First-principles data

r²SCAN gives Li10Mg4O9 (P42/nmc) a distance to the next valence band of 0.00 eV.

r²SCAN predicts that Rb3HSe2O8 (TRHSe) (C2/m) has a distance to the next valence band of 0.01 eV.

r²SCAN+rVV10 gives Sr2CaMgSe4 (P2/m) a distance to the next valence band of 0.01 eV.

r²SCAN+rVV10 gives C16H12BrNO5S (P-1) a distance to the next valence band of 0.06 eV.

r²SCAN gives Sr2LaSbO6 (R-3) a distance to the next valence band of 0.06 eV.

r²SCAN predicts that SnGeO3 (R-3) has a distance to the next valence band of 0.82 eV.

r²SCAN+rVV10 gives Rb3NaAu2As2 (Pm) a distance to the next valence band of 0.46 eV.

r²SCAN predicts that NaNd(SO4)2 (P-1) has a distance to the next valence band of 0.13 eV.

r²SCAN+rVV10 predicts that AgBiSnS4 (Imma) has a distance to the next valence band of 0.13 eV.

r²SCAN+rVV10 predicts that C10H10Br2Cl4N2O2U (C2/m) has a distance to the next valence band of 0.06 eV.

r²SCAN gives Cs3Ca2PbF9 (P-3m1) a distance to the next valence band of 1.63 eV.

r²SCAN predicts that CaGeSeO6 (P-31c) has a distance to the next valence band of 0.00 eV.